| Crystal | Case | Theory | Remark | Result |
|---|---|---|---|---|
| fluorinated (001) surface of monoclinic HfO2, with 7.6 bridging F per nm², after adsorbing 3.8 HF per nm² | reaction HF(g) → HF(surface, split or whole), lateral cell area of 1.05 nm² | RPBE//r²SCAN+rVV10 | not checked against measurements; the starting surface has a lower form | avg. reaction energy, zero to current coverage -1.01 eV; average reaction energy from 1.9 per nm² to this coverage -0.97 eV |
| surface obtained from clean α-Al2O3(1-102) by exchanging 0.8 O/nm² for 2 Br apiece | reaction O(surface) + Br2(g) → 2 Br(surface) + 1/2 O2(g), lateral cell area of 1.22 nm² | RPBE//r²SCAN+rVV10 | not checked against measurements | avg. reaction energy, zero to current coverage 0.76 eV |
| GaN(10-10), with one OH on each top Ga and one H on each top N, after replacing 1.0 OH per nm² by F | reaction OH(surface) + 1/2 F2(g) → F(surface) + 1/2 O2(g) + 1/2 H2(g), 0.99 nm² cell | HSE06//r²SCAN+rVV10 | not checked against measurements | avg. reaction energy, zero to current coverage -0.57 eV |
| tetragonal SrTiO3(001) with TiO2 termination, initially bare, after exchange of 0.8 O/nm², each for 2 Br | reaction O(surface) + Br2(g) → 2 Br(surface) + 1/2 O2(g), lateral cell area of 1.21 nm² | RPBE//r²SCAN+rVV10 | not checked against measurements | avg. reaction energy, zero to current coverage -0.18 eV |
| N-adsorbed Rh(100) (θ = 10.5 N/nm², initially adsorbate-free surface) | reaction N(g) → N(surface), lateral cell area of 1.15 nm² | r²SCAN+rVV10 | this method missed its lab check; a rebuilt layer, which a real surface needn't reach; its electronic state is in doubt; r2SCAN+rVV10's magnetism here may be an artefact | avg. reaction energy, zero to current coverage -4.99 eV |
| Ge(111) with a full Cl monolayer, one per outermost Ge, plus 2.4 adsorbed O per nm² | reaction H2O(g) → O(surface) + H2(g), lateral cell area of 1.25 nm² | RPBE//r²SCAN+rVV10 | r2SCAN+rVV10 missed its lab check on metals; a rebuilt layer, which a real surface needn't reach | avg. reaction energy, zero to current coverage 1.05 eV |
| reconstructed clean β-Si3N4(0001) surface after replacement of 1.3 N atoms per nm² with 3 Br each | reaction N(surface) + 3/2 Br2(g) → 3 Br(surface) + 1/2 N2(g), lateral cell area of 1.50 nm² | rev-vdW-DF2//r²SCAN+rVV10 | not checked against measurements; a rebuilt layer, which a real surface needn't reach; its edge-sharing tetrahedra may be unusually reactive | avg. reaction energy, zero to current coverage -7.03 eV |
| chlorine-modified α-quartz SiO2(0001), obtained from the bare siloxane-terminated surface by replacing 2.8 O/nm² with 2 Cl apiece | reaction O(surface) + 2 HCl(g) → 2 Cl(surface) + H2O(g), lateral cell area of 1.44 nm² | (RPA+rSE)@PBEsol//r²SCAN+rVV10 | not checked against measurements; a rebuilt layer, which a real surface needn't reach | avg. reaction energy, zero to current coverage -0.21 eV |